Simulation summary

Crystal; Space group; Case; Method; Remark; Result
bixbyite In2O3; Ia-3; Mg on the In site neighboring Al on the In site, charge 0, spin 1/2, on the In site with 6 O at a mean 2.18 Å and the In site with 6 O at a mean 2.19 Å, about C1 symmetry, nucleus: In with 6 O at 2.10 to 2.26 Å, 3.93 Å from the atom with the most spin; hybrid DFT (HSE06); "a lower, rearranged state exists; the isotropic part lacks core polarization"; "isotropic ¹¹⁵In hyperfine coupling a -30.9 MHz; axial ¹¹⁵In hyperfine coupling b (A∥ = a + 2b) 0.25 MHz"
clean NiSi(010) (Pnma setting, b the shortest axis); -; "O atom (bonded to C; O-C 1.19 Å; one of 2 alike) of intact adsorbed dicobalt hexacarbonyl tert-butylacetylene, coverage 0.44 per nm²"; RPBE ΔSCF on r²SCAN+rVV10 geometries; "not checked against measurements; the thin slab distorts; the surface is metastable, as it has a lower form; partly dissociated, with a bond stretched by over 18%; a bond of the surface opens"; core-level O 1s binding-energy shift (relative to O bonded to C in gaseous CCTBA, after adding the adsorbate-free surface's work function) -4.00 eV
4H-SiC; -; P on the Si site neighboring Be on the Si site, 4H polytype, charge 0, spin 1/2, on the hexagonal site of Si and the quasi-cubic site of Si, about C1 symmetry, nucleus: C with 1 Be at 1.81 Å and 3 Si at 1.84 to 1.86 Å, 3.2 Å from the atom with the most spin; r²SCAN on HSE06 geometries; -; net spin on the atom (in its Voronoi cell) 0.058 electrons
gaseous AlH(NMe3); -; name: hydrido(trimethylamine)aluminium; binary-encounter-Bethe (BEB) theory on G0W0 levels//ωB97X-D3(BJ); not checked against measurements; "total electron-impact ionization cross section at 8 eV 0.876 Å²; total electron-impact ionization cross section at 10 eV 2.05 Å²; total electron-impact ionization cross section at 12 eV 3.17 Å²; total electron-impact ionization cross section at 15 eV 4.92 Å²; total electron-impact ionization cross section at 20 eV 8.30 Å²; total electron-impact ionization cross section at 30 eV 12.8 Å²"